bare Mo(110) slab, surface Mo atom (bonded to 10 Mo, and to Cl of the adsorbate; level with the adsorbate-free surface's top heavy atom; one of 4 alike) beside reacted TiCl4 (split into Cl2Ti (on Mo) and 2 × Cl (on Mo)), surface concentration Γ = 0.89 nm⁻²
functional: r2SCAN on r2SCAN+rVV10 geometries
remark: other products may be lower
atoms-in-molecules (AIM) charge on Mo in the ground state: 0.13 e
Q_Bader of Mo (final state, incl. core-hole charge): -0.30 e
spread of the Mo 3d5/2 initial-state shifts across like atoms (highest minus lowest): 0.06 eV